[ωB97M-V/SMD//B3LYP-D4] HF2⁻-driven scission of the Hf–O bond of Hf(OH)3–OY(OH)2(H2O), a cluster model of doped or mixed HfO2, in aqueous solution, 3 extra explicit H2O, [etchant] = 1 M, incoming ligand coordinates to the metal first (remark: this method missed its lab check; includes the metal's uptake of water; the metal may hold too few waters; forms with a further bridge, which can be much lower, were left out): relative electronic energy of TS2 (Hf–F bond forming, separated reactants = 0) = -199.8 kJ mol⁻¹, second-intermediate electronic energy (bond not yet cleaved, incoming non-water group coordinated to the metal, zero at infinitely separated reactants) = -261.4 kJ mol⁻¹